Calculated properties

NbMn3C (space group P4/nmm) by r2SCAN (remark: the magnetic order is undecided) => max. atomic moment 3.56 Bohr magnetons, saturation magnetic polarisation Js 0.00 T, Fermi-level spin polarization magnitude 0.00 %